Simulation summary

Q: What does sX-LDA give for an InAl2P2Sb(100) slab (space group I-4m2, no. 119) (8.2 Å slab)?
A: The calculated bandgap energy is 1.12 eV.

Task: estimate the MS2 result for Sr4MoWO8 (space group Cmmm, no. 65).
Answer: calculated bandgap energy 0.00 eV

Q: What does HISS give for a MgZn5O6(100) slab (space group C2/m, no. 12) (12.8 Å slab)?
A: The calculated bandgap energy is 3.58 eV.

Task: estimate the HSE06 hybrid DFT result for Ga6P2As3Sb (space group Pmm2).
Answer: calculated bandgap energy 1.06 eV